DFT results

| Compound | System | Functional | Remark | Surface stress f along the 7.16 Å cell axis (f > 0 for tension) [N/m] | Tension-positive surface stress at right angles to the cell's 7.16 Å side [N/m] | Absolute shear surface stress along the 7.16 Å lattice vector [N/m] |
|---|---|---|---|---|---|---|
| t-Hf₀.₅Zr₀.₅O₂ (101) slab in vacuum (P42/nmc, 5 cation layers) | clean (1×2) surface unit cell, Hf planes alternating with Zr planes, indexed to a 3.6 × 3.6 × 5.2 Å bulk cell | r²SCAN+rVV10 | not checked against measurements | 3.39 | 4.66 | 0.01 |